Simulation summary

Compound	Symmetry	Case	Method	Remark	Result	experimental value
Ir6Zn5Si	Immm	-	DFT (r2SCAN)	-	V/N 13 Å3/atom	-
AgCd2GaSe2S2	Cm	neutral Se vacancy	r²SCAN+rVV10	-	change in net magnetic moment per vacancy 0.00 μ_B	-
Sn(SCN)F	Pnma, no. 62	zinc interstitial (Zn_{i})	r²SCAN+rVV10, against HSE06's band edges	-	donor level below the CBM 1.73 eV; ionisation energy of the defect's deepest level with respect to the closer band edge 1.73 eV	-
defect chalcopyrite CdGa2Se4	I-4	neutral Se vacancy	r²SCAN+rVV10	-	change in net magnetic moment per vacancy 0.00 μ_B	-
Cd3Se2S	Cc	interstitial H	r²SCAN+rVV10	-	ΔV on adding one H atom 24.2 Å3; ΔM_tot of the cell on adding one H atom 0.00 μ_B	-
Gd2MgPtO6	P21/c	interstitial He	DFT (r2SCAN)	-	ΔM_tot of the cell on adding one He atom 0.00 μ_B	-
Mo3Zn3N	Fd-3m, no. 227	gallium interstitial (Ga_{i})	DFT (r2SCAN)	-	ΔM_tot of the cell on adding one Ga atom 0.00 μ_B	-
Ag4Zn7In4SnTe16	I-4, no. 82	-	hybrid DFT (HSE06)	-	crystal density 5.61 g/cm^3; decomposition energy ΔEd (compound minus competing phases) 43 meV/atom	-
Nd8P4S3	C2/m, no. 12	-	r²SCAN+rVV10	-	V/N 26 Å3/atom	-
Ca2ZnSi2O7	P-421m	(001) surface	DFT (r2SCAN)	-	surface energy σ 1.1 J/m2	-
HfTiC2	R-3m	-	RPA on RPBE's orbitals, for r²SCAN+rVV10's lowest face	-	RPA surface energy 2.03 J/m2	-
Ag2S3	Fdd2, no. 43	-	r²SCAN+rVV10	-	V/N 22 Å3/atom	-
Ti3SiN	Cmcm	(001) surface	RPA, on RPBE's structures	-	CO adsorption energy E_ads calculated within the random-phase approximation (RPA) -1.96 eV	-
CrB-type HfAl	-	-	DFT (PBEsol)	-	net spin moment 0.0 μB per atom	-
Cu10Hg3Zn2Ge5S20	C2, no. 5	-	DFT (r2SCAN)	-	net spin moment 0.0 μB per atom	-
Ni5Si2	Cccm	(110) surface	DFT (r2SCAN)	on (110), O next to Ni and Si, H to Ni	EFS(H2O dissociation, adjacent fragments, r²SCAN) -1.44 eV	-
KHC5O4S2	P2_1/c, no. 14	(0 1 1) facet	DFT (r2SCAN)	-	surface energy σ 0.1 J/m2	-
YMgCu10	Pmmm, no. 47	-	DFT (r2SCAN)	-	computed energy gap 0.0 eV	-
ScAlCO	P6_3mc, no. 186	-	DFT (r2SCAN)	-	crystal density 3.58 g/cm^3; decomposition energy ΔEd (compound minus competing phases) -36 meV/atom; cohesive energy 6.45 eV atom⁻¹	-
TiCrAs	P-62m, no. 189	-	DFT (PBEsol)	-	bulk modulus K 195 GPa	-
Ga5As3Te3	Cm, no. 8	(1 3 0) facet	r²SCAN+rVV10	-	surface energy σ 0.7 J/m2	-
K2GeBr4Cl2	I4/mmm, no. 139	(1 0 1) facet	the study of adsorption in HSE06 (starting from r²SCAN+rVV10's structures)	-	E_ads of CO (HSE06) -0.12 eV	-
Hf2ZrN4	Cmcm, no. 63	-	the study of doping limits (r²SCAN, against HSE06's band edges)	-	n-type pinning energy below the CBM -1.48 eV; p-type pinning energy relative to the VBM 0.37 eV; larger of the doping-limit offsets EC − E_lim(n) and E_lim(p) − EV 0.37 eV	-
cubic trimagnesium dinitride	-	-	hybrid DFT (HSE06)	-	computed smallest valence-to-conduction band separation at the same k-point 2.75 eV	band gap 2.8 eV (anti-bixbyite)
ordered V5Ge1.5Si1.5	Fmm2, no. 42	-	DFT (r2SCAN)	-	G 123 GPa; tensile modulus 293 GPa	-
Ba2Mg5Pb3	P-4m2, no. 115	-	DFT (r2SCAN)	-	computed energy gap 0.0 eV	-
Sr3Bi2Se6	C2/m	-	hybrid DFT (HSE06)	-	computed smallest valence-to-conduction band separation at the same k-point 1.38 eV; computed E_gap with SO coupling 0.96 eV	-
AuSb2	Pa-3	-	DFT (r2SCAN)	-	crystal density 9.58 g/cm^3; decomposition energy ΔEd (compound minus competing phases) -48 meV/atom; cohesive energy 2.90 eV atom⁻¹; density of states at the Fermi level 0.42 per eV per atom	density 9.91 g/cm³ (aurostibite, from X-ray cell)
Ag2CdSiTe4	I-42m, no. 121	-	a fit to the RPA's screening (on r²SCAN's bands)	-	range-separation parameter μ 1.15 Å⁻¹	-
Ba2Cu2HfSe5	C2/m, no. 12	(1 1 1) facet	r²SCAN+rVV10	perhaps lowered by a distortion	surface energy σ 0.6 J/m2	-
Sr2BeSi2O7	P-42_1m, no. 113	-	DFT (r2SCAN)	-	net spin moment 0.0 μB per atom	-
NaLuO2	R-3m	(10-14) surface	r²SCAN+rVV10	-	E_vac − E_VBM 4.5 eV	-